Simulation summary

| Crystal | Symmetry | Method | Hole conductivity effective mass (directional harmonic mean) [m_0] |
|---|---|---|---|
| Pb4SSe2Te | Cm | rev-vdW-DF2 | 0.198 |
| WMoS4 | Pmmn | GGA-PBE | 0.672 |